Simulation summary

| Formula | Symmetry | System | Theory | Remark | Quadrupole coupling constant CQ(²⁷Al) [MHz] | N↑ − N↓ in the atom's Voronoi cell [electrons] |
|---|---|---|---|---|---|---|
| θ-alumina | C2/m | N substituting for O adjacent to H in an interstitial position, charge -1, spin 1/2, on the O site with 3 Al at a mean 1.83 Å, about Cs symmetry, nucleus: Al with 6 O at 1.82 to 2.01 Å, 4.1 Å from the atom with the most spin, mean of 2 alike | PBEsol on HSE06 geometries | this charge is never the stable one | -3.61 | 0.008 |
| wurtzite aluminum nitride | P6_3mc | Zr substituting for Al adjacent to a vacant Al site, charge +1, spin 3/2, about Cs symmetry, nucleus: Al with 4 N at 1.88 to 1.89 Å, 1.89 Å from the atom with the most spin, mean of 2 alike | PBEsol on HSE06 geometries | the ground state is unsure | 3.64 | 0.005 |